Calculated properties

HSE06 predicts that a film, in (001) orientation, of Ba4PbAt4 (approximately 11 Å thick, indexed in the unit cell of the ordered structure) has a calculated minimum vertical band gap of 0.812 eV.

r2SCAN+rVV10 gives Mg2TaN3 [C2/m, #12] a calculated minimum vertical band gap of 1.895 eV.

r2SCAN+SOC gives a (100)-oriented surface of Ga2AlN2P [Imm2, #44] (5.1 Å thick film) a calculated minimum vertical band gap of 1.937 eV.

HSE06 gives mercury selenide [Pmmn, #59] a calculated minimum vertical band gap of 0.381 eV. In experiments on HgSe (F-43m), the band gap is 0.0 eV (zero-gap material).

r2SCAN gives a (100)-oriented surface of CuSbTe [Pnma, #62] (12.8 Å thick film) a calculated minimum vertical band gap of 0.324 eV.

HSE12s gives a (001) film of Mg2ZnO3 (about 13 Å thick ({100} on the underlying cubic axes), with Hg for the outermost Zn) a calculated minimum vertical band gap of 0.950 eV.

HSEsol predicts that a (100) film of HgZnSe2 (about 11 Å thick ({10-10} on the underlying hexagonal axes), with Te for the outermost Se) has a calculated minimum vertical band gap of 1.169 eV.

HSE06 predicts that Al3P2Sb [Imm2, #44] has a calculated minimum vertical band gap of 1.309 eV.

HISS gives a (010)-oriented surface of ordered Mg0.5Cd0.5S0.5Se0.5 [Cm, #8] (10.4 Å thick film) a calculated minimum vertical band gap of 3.534 eV.

HISS gives the (110) surface of MgC2 [P42/mnm] (8.3 Å film) a calculated minimum vertical band gap of 4.618 eV.

HSE06 gives a (11-20)-oriented surface of Hf2ZrSiC4 [P3m1, #156] (5.2 Å thick film) a calculated minimum vertical band gap of 1.203 eV.

HSEsol predicts that a (100)-oriented surface of ZnAlNO [Pca2_1, #29] (13.7 Å thick film) has a calculated minimum vertical band gap of 3.029 eV.